Simulation summary

ordered Zr$_{0.2}$Ti$_{0.8}$N (C2/m, no. 12), -3% axial strain in the [010] direction by PBEsol -> density of states within about 0.2 eV of the Fermi level 0.389 states/eV per atom, energy relative to the unstrained cell 12.61 meV/atom, uniaxial stress, positive in tension -13.83 GPa
Ba$_{2}$ZrTiO$_{6}$ (Fm-3m, no. 225), ε$_{biax}$ = +1% in the (001) plane by PET-OMat-S (machine-learned potential) -> volume 14 Å³/atom
La$_{2}$Ru$_{6}$InSi$_{3}$ (Pmm2, no. 25), -1.5% axial strain in the [001] direction by PBEsol -> lattice constant a 3.742 Å, lattice constant b 5.605 Å, lattice constant c 9.875 Å, density 8.685 g/cm³, mean distance to the nearest neighbour 2.571 Å, shortest distance from La to its first shell of neighbours 3.102 Å
Sn3SSe5 (R3), +1.5% biaxial strain in the (0001) plane by LAK -> hole mass (harmonic mean over directions) 0.551 m_e